Q: What does r2SCAN meta-GGA give for dolomite calcium magnesium dicarbonate in R-3?
A: The nearest neighbours (C–O) is 1.28 Å, the nearest neighbours (Mg–O) is 2.08 Å and the nearest neighbours (Ca–O) is 2.38 Å.

Q: What does r2SCAN meta-GGA give for Cu4RbSe3 in P4/mmm?
A: The nearest neighbours (Cu–Se) is 2.41 Å and the nearest neighbours (Rb–Se) is 3.53 Å.

Task: estimate the r2SCAN meta-GGA result for BaCuTe2O7 in Ama2.
Answer: nearest neighbours (Te–O) 1.87 Å, nearest neighbours (Cu–O) 1.94 Å and nearest neighbours (Ba–O) 2.77 Å

Task: estimate the r²SCAN+rVV10 result for PtTaTe5 in Cmcm.
Answer: nearest neighbours (Pt–Te) 2.67 Å and nearest neighbours (Ta–Te) 2.83 Å

Task: estimate the r²SCAN+rVV10 result for C5H4AgN2O6Re in P21/c.
Answer: nearest neighbours (O–H) 1.01 Å, nearest neighbours (C–H) 1.08 Å, nearest neighbours (C–O) 1.22 Å, nearest neighbours (C–N) 1.33 Å, nearest neighbours (Re–O) 1.72 Å and nearest neighbours (Ag–N) 2.23 Å

Q: What does r²SCAN+rVV10 give for C4H8CaO10P2 in P2/c?
A: The nearest neighbours (H–O) is 1.00 Å, the nearest neighbours (H–C) is 1.09 Å, the nearest neighbours (C–O) is 1.23 Å, the nearest neighbours (P–O) is 1.51 Å and the nearest neighbours (Ca–O) is 2.35 Å.

Q: What does r²SCAN+rVV10 give for NaSbBr4 in C2/c?
A: The nearest neighbours (Sb–Br) is 2.59 Å and the nearest neighbours (Na–Br) is 2.92 Å.

Task: estimate the r²SCAN+rVV10 result for Y2NBr3 in C2/m.
Answer: nearest neighbours (Y–N) 2.23 Å and nearest neighbours (Y–Br) 2.88 Å